DFT results

Calculations on H$_{i}$ in wurtzite beryllium monoxide (+1 charge state, C_3v configuration) with PBEsol at r2SCAN's lattice yield a H–O bond length at the defect of 0.973 angstrom and a H...O separation between the hydrogen of the defect and the closest acceptor it points towards of 2.126 angstrom.

Calculations on thermal ALD of iridium on the Ir(111) surface by sequential exposure to dicarbonyl(ethylcyclopentadienyl)iridium(I) and O$_{3}$ (doses: 10 Pa for 2 s then 100 Pa for 10 s, with 5 s purges) with a mean-field microkinetic model on optB88-vdW//rev-vdW-DF2 (worse than guessing on published processes) (remark: this model missed its lab check; the precursor already loosens a ligand as it lands; the model has no sink for the precursor's carbon, so any that stays limits growth; saturation is unsure, as dense layers rebuild the surface; unlimited, CVD-like growth from an endless supply of gas, with solid C favoured; the outcome rests on a by-product's vapour pressure, which is very unsure) yield a net Ir growth per cycle at 400 °C of 300 atoms/nm².